Computed values

compound; symmetry; case; functional; remark; result
hexagonal Zr3CoNi2Ga3; P-62m; at the lattice parameters of Zr3CoNi2Al3; BEEF-vdW; -; mean density of states in a window of roughly ±0.2 eV centred on EF 0.731 states/eV per atom
monoclinic Be2Zn2TeSe3; Pm; +2% isotropic strain within the (100) plane; HSE12; -; volume 21.9 Å³/atom
hexagonal SrCu2Al; P63/mmc; -; HSE06; without LO-TO splitting; top zone-centre optical mode 306 1/cm
monoclinic LaLu2F3At6; Cm; -; PET-MAD-S 1.6+D3(BJ) (machine-learned potential); -; volume 29.6 Å³/atom
orthorhombic W2Cr3Si; Amm2; -; HSEsol; -; calculated Eg 0.00 eV
MnRuNiAl; F-43m; +0.75% uniaxial strain along [001]; HSE06; -; calculated Eg 0.00 eV
hexagonal WRh3; P63/mmc; -; PBEsol; -; frequency of the lowest Γ-point optical mode (negative values denote imaginary frequencies) 110.6 1/cm
BaPbC4N4S4; C2; -; BEEF-vdW; -; enthalpy of formation -0.33 eV atom⁻¹